DFT results

According to DFT (PBEsol), MoMn2Pt (P4/mmm) has a bulk modulus B of 265 GPa. At the PET-MAD-S 1.6 (machine-learned potential) level, LiScAuGa (F-43m) shows a bulk modulus B of 93 GPa. At the MACE-MPA-0 (machine-learned potential) level, PtZn2Cu4 (I4/mmm) shows a bulk modulus B of 120 GPa. According to hybrid DFT (HSE06), ZrAl2Ga (I4/mmm) has a bulk modulus B of 110 GPa. At the DFT (PBEsol) level, Cs3Ta2BiO9 (P-3m1) shows a bulk modulus B of 147 GPa. According to MACE-MPA-0 (machine-learned potential), LaAuOS (Cmme) has a bulk modulus B of 75 GPa. According to vdW-DF2, KRbH2F4 (I422) has a bulk modulus B of 34 GPa. At the EAM (force field) level, Ni5PdCu2 (I4/mmm) shows a bulk modulus B of 152 GPa. At the DFT (PBEsol) level, Nb2MoRu4Ir (P4/mmm) shows a bulk modulus B of 293 GPa. At the PET-OMAD-S (machine-learned potential) level, TiRu2IrAl2 (Cmmm) shows a bulk modulus B of 214 GPa. At the DFT (PBEsol) level, Zr6GaSb (Pm-3) shows a bulk modulus B of 111 GPa. According to Stillinger-Weber (force field), cubic CdS (F-43m) has a bulk modulus B of 61 GPa. In the lab, CdS (greenockite, P63mc) shows a bulk modulus of 62.7 GPa (single crystal, 298 K, adiabatic).